With r2SCAN, we obtain for VTaSe₄ in P6̄m2 (ferromagnetic configuration) (remark: doubtful: it includes the strain energy of another functional's geometry) a heat of formation of -0.9 eV/atom.

Calculations on In₅GaSb₃As₃ in Cm with PET-MAD-S 1.6 (machine-learned potential) yield a heat of formation of -0.3 eV/atom.

Calculations on CaMg4Mn in P-6m2 with LAK (remark: doubtful: it includes the strain energy of another functional's geometry) yield a heat of formation of 0.1 eV/atom.

Calculations on InGaS2 in P-6m2 with LDA yield a heat of formation of -0.7 eV/atom.